Calculated properties

α-cristobalite SiO2(101) with 4.9 single silanols per nm², reaction O-MoCl4* + H2O + H2O → O-MoCl3(OH)* + HCl + H2O (co-reactant's ligand exchange; following O-H* + MoCl5 → O-MoCl4* + HCl; the grafted Mo is bonded to one O of the surface), 1.63 nm² cell by rev-vdW-DF2//r2SCAN+rVV10 (remark: r2SCAN+rVV10 missed its lab check on barriers; the saddle may be that of another motion) => Ea (relative to an intermediate) 0.86 eV, ETS − E(separated reactants) -0.62 eV, reverse barrier height with respect to an intermediate 0.48 eV, overall energy barrier including desorption (largest rise from any state to a later one) 1.59 eV
otherwise hydrogen-covered silicon (001)-(2×1) surface, reaction SiH3Cl(g) → SiH3* + Cl* (dissociative adsorption) at neighbouring atoms of two dimers in one row (bare Si and bare Si), lateral cell area of 2.36 nm² by RPBE//r2SCAN+rVV10 (remark: r2SCAN+rVV10 missed its lab check on barriers) => activation energy from the adsorbed state 0.18 eV, ETS − E(separated reactants) 0.41 eV, barrier for the reverse reaction 2.44 eV, max(Ej − Ei) over all states i and later states j of the reaction path 0.41 eV
amorphous Si3N4 with 4.3 NH2 and 4.3 NH per nm², reaction C5H7O2* + H2O → Hacac + OH* at a full inhibitor layer of acetylacetone (enol) (bound by Hacac + NH2* → C5H7O2* + NH3; 3.4 per nm²), 1.16 nm² cell by HSE06-D3(BJ)//r2SCAN+rVV10 (remark: r2SCAN+rVV10 missed its lab check on layers' densities and losses; a higher saddle may lie on the way; its edge-sharing tetrahedra may be unusually reactive; one patch of a glass that a learned potential made; the slab has a lower form) => activation barrier from the adsorbed state 1.01 eV, energy of the transition state with respect to the separated reactants 0.65 eV
amorphous Al2O3, reaction Al-O + NH3 → Al-NH2 + H-O of one molecule with one Al-O bond, at one 1.77 Å bond picked as typical, with the attacked Al bonded to 4 O, and the leaving O to 3 Al at angles of 115° and 118° to the bond by r2SCAN on r2SCAN+rVV10 geometries (remark: barely checked against measurements; a learned potential made the glass; other bonds change too; probably about 0.2 eV too low, to judge by coupled cluster on molecules; the search is unsure in glasses with a metal; includes the molecule's move from another atom, where it may react more easily; the attacked bond doesn't fully break; a higher saddle may lie on the way) => energy barrier relative to the most stable pre-reaction complex at the bond 1.38 eV
hydrogen-passivated silicon (001) surface with 2×1 periodicity, reaction BCl3(g) + H* → BCl2* + HCl(g) (exchange with a surface group; the two bonds swap partners) at a surface Ge atom next to Si, lateral cell area of 2.36 nm² by HSE06-D3(BJ)//r2SCAN+rVV10 (remark: not checked against measurements) => activation energy from the adsorbed state 1.38 eV, ETS − E(separated reactants) 1.03 eV, Eb,rev referenced to the adsorbed products 0.84 eV, overall energy barrier including desorption (largest rise from any state to a later one) 1.38 eV